DFT results

Task: estimate the MS-PBEl result for Fe2MnPt (Fm-3m, cubic).
Answer: formation enthalpy -0.08 eV/atom

Task: estimate the r2SCAN meta-GGA result for Ru3CoAl4 (I4/mmm, tetragonal).
Answer: density of states within about 0.2 eV of the Fermi energy 0.604 states/eV per atom